Simulation summary

Crystal	Symmetry	Functional	Remark	net magnetic moment μ [μB/atom]
TaNbBi2 intermetallic	P21/m, No. 11	DFT (PBE)	-	0.00
CoAuSb2 (cobalt gold antimonide)	P-3m1, No. 164	DFT (r2SCAN)	the magnetic order is undecided	0.15
PbHgF4	Fddd	DFT (r2SCAN)	-	0.00
SnS2O7	C2, No. 5	DFT (PBE)	-	0.00
Mn2NiPd intermetallic	I4/mmm, No. 139	DFT (r2SCAN)	-	0.00
CeNi2Zn intermetallic	R-3m, No. 166	DFT (r2SCAN)	-	0.00
MnInZrF9 (manganese indium zirconium fluoride)	P3m1, No. 156	DFT (r2SCAN)	-	0.00
ScNiP (scandium nickel phosphide)	P63/mmc, No. 194	DFT-LDA	-	0.00